* ScPdPtAl in F-43m: r2SCAN (remark: metallic, and in good metals electrons carry most of the heat) Pugh ratio (K/G) 4.04, vl 4.65 km/s, speed of sound (transverse waves) 2.01 km/s, Debye velocity 2.27 km/s, Debye temperature θD 268 K, minimum lattice thermal conductivity 0.76 W m⁻¹ K⁻¹
* Sr2Zn6Si3 in P-62m: r2SCAN (remark: metallic, and in good metals electrons carry most of the heat) Pugh ratio (K/G) 1.38, vl 5.10 km/s, speed of sound (transverse waves) 3.10 km/s, Debye velocity 3.43 km/s, Debye temperature θD 381 K, minimum lattice thermal conductivity 0.88 W m⁻¹ K⁻¹